* Bi3O6Sc (R-3), point defect Sn_Bi, at the chemical potential limit most favorable to the defect: r²SCAN with HSE06 band edges formation energy with Fermi level in mid gap 0.93 eV